Simulation summary

Al(N(CH3)2)3 adsorbed on Al/Ni-terminated NiAl(110) precovered with 1.2 iPr-amd per nm², 1.64 nm² cell, iPr-amd: N,N'-diisopropylacetamidinate by rev-vdW-DF2 -> d(Al_ads–Ni_surf), shortest 2.45 angstrom, shortest Al_ads–Al_surf distance 2.84 angstrom, d(N_ads–Al_surf), shortest 2.04 angstrom, maximum Al-N bond length within the adsorbate 1.98 angstrom, maximum C-N bond length within the adsorbate 1.48 angstrom